First-principles data

Within DFT-LDA, silicon tetrafluoride (SiF₄) (I-43m) (external pressure of 2 GPa) is found to have a calculated minimum direct energy gap of 8.360 eV. C4H4Cl2 (P-1) (at 6 GPa) was studied in rVV10, where its cell volume per atom equals 10 Å³/atom. MgZn₅S₃Te₃ (P3m1) (+0.75% [11-20] uniaxial strain) was studied in HSE06@PBE, where its calculated minimum direct energy gap equals 1.278 eV. Sc₅BiSe₄ (Immm) ((001) plane strained biaxially by +1%) was studied in DFT (PBEsol), where its cell volume per atom equals 21 Å³/atom.